DFT results

When an O atom (neighbours Zn at 1.96 Å (which has 4 O), Zn at 1.98 Å (4 O), In at 2.05 Å (4 O); 2.93 Å from the defect) at an O vacancy (charge +2; the missing O was bonded to 1 In and 2 Zn; nearest metals Zn at 1.9 Å, Zn at 2.3 Å, In at 2.4 Å, Zn at 3.3 Å and In at 3.3 Å) in a-InGaZnO4 (cooling rate 270 K/ps) is calculated with r2SCAN ΔSCF (remark: not checked against measurements; a learned potential made the glass; without the cell's charged background, about 0.2 eV higher per unit of positive charge), the core-level O 1s binding-energy shift (relative to its element's mean in the defect-free film) is -0.06 eV.